Simulation summary

r2SCAN+rVV10 run on orthorhombic NbAgCs2Te4 (#70) finished: density ρ = 5.03 g cm⁻³, energy above the convex hull of competing phases = -16 meV atom⁻¹, atomization energy per atom = 3.49 eV/atom
r2SCAN+rVV10 run on monoclinic ordered GeTe0.75Se0.25 (#13) finished: volume = 25.9 A^3/atom
r2SCAN+rVV10 run on La16TiPd15Sb32 (I-42m), (110) surface finished: γ_surf = 1.06 J m⁻²
r2SCAN+rVV10 run on tetragonal InCuTi2 (#123), (1 0 2) surface plane finished: work function φ = 4.23 eV